Vashishta (force field) gives low cristobalite (SiO2) (6 GPa) (remark: doubtful: it relaxed to a cell whose proportions differ from the given one's by over 8%) a lowest optical phonon at the zone centre (negative if imaginary) of 91.73 cm⁻¹.

DFT (PBEsol) predicts that monoclinic GaAl3O6 (space group Cm, No. 8) (biaxially strained by -1.5% in the (010) plane) has a lowest optical phonon at the zone centre (negative if imaginary) of 155.8 cm⁻¹.